tetragonal TiCdCu2Te4 (#121) was studied in r2SCAN meta-GGA, where its ρ equals 5.715 g cm⁻³, its mean nearest-neighbour distance equals 2.627 Å, its a-axis length equals 6.163 Å, its c-axis length equals 12.20 Å and its ⟨dNN⟩ (Ti site, 4-fold coordination) equals 2.637 Å. Within DFT (PBEsol), tetragonal InMg5Ag4 (#123) is found to have a ρ of 5.938 g cm⁻³, a mean nearest-neighbour distance of 2.868 Å, an a-axis length of 3.257 Å, a c-axis length of 17.61 Å and a ⟨dNN⟩ (In site, 14-fold coordination) of 3.287 Å. Within r2SCAN meta-GGA, RuRhP (F-43m) is found to have a ρ of 9.317 g cm⁻³, a mean nearest-neighbour distance of 2.387 Å, an a-axis length of 5.512 Å and a ⟨dNN⟩ (Rh site, 4-fold coordination) of 2.387 Å. TiNbAlC (P63mc) was studied in r2SCAN meta-GGA, where its ρ equals 5.272 g cm⁻³ and its mean nearest-neighbour distance equals 2.317 Å. Within r2SCAN+rVV10, orthorhombic Mo3TaS8 (#44) is found to have a ρ of 5.465 g cm⁻³, a mean nearest-neighbour distance of 2.415 Å, an a-axis length of 3.219 Å, a unit-cell edge length b of 24.55 Å, a c-axis length of 5.577 Å and a ⟨dNN⟩ (S site, 3-fold coordination) of 2.420 Å. Within DFT (PBEsol), trigonal BeCd5Se4Te2 (#156) is found to have a ρ of 5.587 g cm⁻³, a mean nearest-neighbour distance of 2.578 Å, an a-axis length of 4.287 Å, a c-axis length of 21.33 Å and a ⟨dNN⟩ (Be site, 4-fold coordination) of 2.455 Å. Within rev-vdW-DF2, triclinic ScICl (#1) (chemically ordered, Cm) is found to have a ρ of 4.058 g cm⁻³ and a mean nearest-neighbour distance of 2.689 Å. monoclinic Cu5NiRh (#8) was studied in DFT (PBEsol), where its ρ equals 9.835 g cm⁻³, its mean nearest-neighbour distance equals 2.490 Å, its a-axis length equals 8.430 Å, its unit-cell edge length b equals 2.547 Å, its c-axis length equals 7.568 Å and its β angle of the conventional unit cell equals 95.09 degrees. Co4PtSi5 (P4/m) was studied in DFT (PBEsol), where its ρ equals 8.498 g cm⁻³, its mean nearest-neighbour distance equals 2.377 Å, its a-axis length equals 6.436 Å, its c-axis length equals 2.695 Å and its ⟨dNN⟩ (Pt site, 14-fold coordination) equals 2.683 Å. Al2TeSe4 (C2/m) was studied in HSE06+D3, where its ρ equals 4.351 g cm⁻³, its mean nearest-neighbour distance equals 2.430 Å, its a-axis length equals 13.11 Å, its unit-cell edge length b equals 3.862 Å, its c-axis length equals 9.421 Å and its β angle of the conventional unit cell equals 127.2 degrees. tetragonal GaAsS4 (#82) was studied in DFT (PBEsol), where its ρ equals 3.247 g cm⁻³, its mean nearest-neighbour distance equals 2.206 Å, its a-axis length equals 5.547 Å, its c-axis length equals 9.070 Å and its ⟨dNN⟩ (Ga site, 4-fold coordination) equals 2.288 Å. Cs2NbVS4 (P-6m2) was studied in DFT (PBEsol), where its ρ equals 5.319 g cm⁻³, its mean nearest-neighbour distance equals 2.673 Å, its a-axis length equals 3.434 Å, its c-axis length equals 16.45 Å and its ⟨dNN⟩ (Cs site, 6-fold coordination) equals 3.312 Å. Within DFT (PBEsol), orthorhombic FeB (#62) (collinear AFM, moments changing sign from one (010) plane to the next) is found to have a ρ of 7.168 g cm⁻³ and a mean nearest-neighbour distance of 1.954 Å. In experiments on FeB (Pnma), the density is 6.75 g/cm³. ZrGaMg2 (I4/mmm) was studied in r2SCAN meta-GGA, where its ρ equals 4.258 g cm⁻³, its mean nearest-neighbour distance equals 2.854 Å, its a-axis length equals 4.036 Å, its c-axis length equals 10.03 Å and its ⟨dNN⟩ (Mg site, 12-fold coordination) equals 3.097 Å. Within DFT (PBEsol), LiPbTeF (P4/nmm) is found to have a ρ of 7.008 g cm⁻³, a mean nearest-neighbour distance of 2.653 Å, an a-axis length of 4.243 Å, a c-axis length of 9.495 Å and a ⟨dNN⟩ (Li site, 8-fold coordination) of 2.877 Å. Within HSE06+D3, trigonal Sn4SiS4Se6 (#156) is found to have a ρ of 5.040 g cm⁻³, a mean nearest-neighbour distance of 2.583 Å, an a-axis length of 3.672 Å, a c-axis length of 31.17 Å and a ⟨dNN⟩ (Si site, 6-fold coordination) of 2.474 Å. Hg2Ga2S3Te (Pm) was studied in r2SCAN meta-GGA, where its ρ equals 6.147 g cm⁻³, its mean nearest-neighbour distance equals 2.459 Å, its a-axis length equals 5.459 Å, its unit-cell edge length b equals 3.567 Å, its c-axis length equals 10.87 Å and its β angle of the conventional unit cell equals 102.5 degrees. trigonal Ni2CuCo7 (#156) was studied in r2SCAN meta-GGA, where its ρ equals 9.171 g cm⁻³, its mean nearest-neighbour distance equals 2.442 Å, its a-axis length equals 2.472 Å, its c-axis length equals 20.30 Å and its ⟨dNN⟩ (Cu site, 12-fold coordination) equals 2.515 Å. Within r2SCAN+D3(BJ), ZrSeTe (Cm) is found to have a ρ of 5.787 g cm⁻³, a mean nearest-neighbour distance of 2.753 Å, an a-axis length of 13.05 Å, a unit-cell edge length b of 7.778 Å, a c-axis length of 9.301 Å and a β angle of the conventional unit cell of 133.6 degrees. Within DFT (PBEsol), CrMn2Co (Fm-3m) (+1.6% biaxial strain in the (110) plane) (remark: doubtful) is found to have a ρ of 8.036 g cm⁻³, a mean nearest-neighbour distance of 2.434 Å, a shortest bond length from Mn to its first coordination sphere of 2.432 Å, a maximum first-shell Mn–neighbour separation r_max of 2.481 Å and a strain component in the direction normal to (110) of -1.023 %. hexagonal Ga3Ag2Ba (#191) was studied in r2SCAN meta-GGA, where its ρ equals 7.266 g cm⁻³, its mean nearest-neighbour distance equals 2.878 Å, its a-axis length equals 5.753 Å, its c-axis length equals 4.483 Å and its ⟨dNN⟩ (Ba site, 18-fold coordination) equals 3.538 Å. Within r2SCAN meta-GGA, tetragonal Sc2AgCuBa4O8 (#139) is found to have a ρ of 5.087 g cm⁻³, a mean nearest-neighbour distance of 2.121 Å, an a-axis length of 5.613 Å, a c-axis length of 19.45 Å and a ⟨dNN⟩ (Sc site, 2-fold coordination) of 1.922 Å. Within r2SCAN meta-GGA, Sr2ZnAg4Ga3 (P-4m2) is found to have a ρ of 6.722 g cm⁻³, a mean nearest-neighbour distance of 2.791 Å, an a-axis length of 4.456 Å, a c-axis length of 10.97 Å and a ⟨dNN⟩ (Zn site, 4-fold coordination) of 2.651 Å. triclinic Sr4PSbICl (#1) was studied in r2SCAN meta-GGA, where its ρ equals 3.844 g cm⁻³, its mean nearest-neighbour distance equals 3.099 Å, its a-axis length equals 9.322 Å, its unit-cell edge length b equals 9.353 Å and its c-axis length equals 10.46 Å. orthorhombic Ni4Co3Fe (#71) was studied in r2SCAN meta-GGA, where its ρ equals 9.006 g cm⁻³, its mean nearest-neighbour distance equals 2.450 Å, its a-axis length equals 3.485 Å, its unit-cell edge length b equals 3.558 Å, its c-axis length equals 13.90 Å and its ⟨dNN⟩ (Co site, 12-fold coordination) equals 2.483 Å. Within r2SCAN+rVV10, trigonal MoHf2Se3Te3 (#156) is found to have a ρ of 7.596 g cm⁻³, a mean nearest-neighbour distance of 2.717 Å, an a-axis length of 3.725 Å, a c-axis length of 19.52 Å and a ⟨dNN⟩ (Mo site, 6-fold coordination) of 2.684 Å. rhombohedral Ti5GaInSb7 (#160) was studied in r2SCAN meta-GGA, where its ρ equals 5.768 g cm⁻³, its mean nearest-neighbour distance equals 2.744 Å, its a-axis length equals 4.619 Å, its c-axis length equals 59.66 Å and its ⟨dNN⟩ (Ti site, 4-fold coordination) equals 2.800 Å. Within r2SCAN meta-GGA, tetragonal Sn2InCu4Sb (#139) is found to have a ρ of 7.735 g cm⁻³, a mean nearest-neighbour distance of 2.684 Å, an a-axis length of 5.393 Å, a c-axis length of 10.75 Å and a ⟨dNN⟩ (Cu site, 6-fold coordination) of 2.693 Å. trigonal Al4GaBSb6 (#156) was studied in r2SCAN meta-GGA, where its ρ equals 4.605 g cm⁻³, its mean nearest-neighbour distance equals 2.573 Å, its a-axis length equals 4.270 Å, its c-axis length equals 20.98 Å and its Sb-site bond distance averaged over the first neighbor shell equals 2.617 Å. monoclinic GaAl3Cd2S8 (#5) was studied in HSE06 hybrid DFT, where its ρ equals 3.276 g cm⁻³, its mean nearest-neighbour distance equals 2.301 Å, its a-axis length equals 7.925 Å, its unit-cell edge length b equals 10.20 Å, its c-axis length equals 7.924 Å and its β angle of the conventional unit cell equals 90.00 degrees. hexagonal Zr4O2SbS (#187) was studied in r2SCAN meta-GGA, where its ρ equals 7.037 g cm⁻³, its mean nearest-neighbour distance equals 2.430 Å, its a-axis length equals 3.471 Å, its c-axis length equals 12.45 Å and its ⟨dNN⟩ (O site, 6-fold coordination) equals 2.302 Å. Within r2SCAN meta-GGA, Zr3Ti3Sn2Ge (P-62m) is found to have a ρ of 6.725 g cm⁻³, a mean nearest-neighbour distance of 2.748 Å, an a-axis length of 7.333 Å, a c-axis length of 3.856 Å and a ⟨dNN⟩ (Ge site, 9-fold coordination) of 2.686 Å.